DFT results

bare Cu(111) as against amorphous HfO2 with 6.7 × 10¹⁴ OH/cm², initial uptake of HfCl4 after the inhibitor bis(dimethylamino)dimethylsilane (100 Pa; a layer with a one-molecule gap in each cell wherever it stays), precursor partial pressure 10 Pa | transition-state theory on r2SCAN+rVV10 (no better than guessing on published processes) (remark: this method missed its lab check on sticking probabilities; first steps on ideal surfaces, not a film's selectivity; one patch of a glass that a learned potential made; the limits are for a further step that takes 1 s or no time; this approach missed its lab check on selectivity; uptake on HfO2 may be too high) | lower limit of log10 of the uptake rate on Cu(111) over that on HfO2 (150 °C) -3.0 | lower limit of log10 of the uptake rate on Cu(111) over that on HfO2 (250 °C) -5.5 | lower limit of log10 of the uptake rate on Cu(111) over that on HfO2 (350 °C) -7.2 | upper limit of log10 of the uptake rate on Cu(111) over that on HfO2 (150 °C) 0.0 | upper limit of log10 of the uptake rate on Cu(111) over that on HfO2 (250 °C) 0.0 | upper limit of log10 of the uptake rate on Cu(111) over that on HfO2 (350 °C) 0.0